First-principles data

## Sc-N bond breaking by H$_3$PO$_4$(aq) in ScN modeled as a Sc(OH)F(H$_2$O)-NHSc(OH)$_2$(H$_2$O) cluster, 3 further explicit waters, etchant at 1 mol/L, a path on which the metal first binds the new group
ωB97M-V/SMD//B3LYP-D4 results
remark: this method missed its lab check; the change with temperature is unreliable; the metal has fewer neighbors than in many solids, so may react far more easily than its film; the metal may hold too few waters; ωB97M-V's barriers on metals are below measured ones; forms with a further bridge, which can be much lower, were left out
effective activation Gibbs energy at 80 °C (maximum rise above the lowest preceding minimum, reactants and off-path minima included): 55.2 kJ mol⁻¹
per-bond log10 TST rate (rate in s⁻¹) for 1 M etchant at T = 80 °C: 4.7
effective activation Gibbs energy at 160 °C (maximum rise above the lowest preceding minimum, reactants and off-path minima included): 56.4 kJ mol⁻¹
per-bond log10 TST rate (rate in s⁻¹) for 1 M etchant at T = 160 °C: 6.2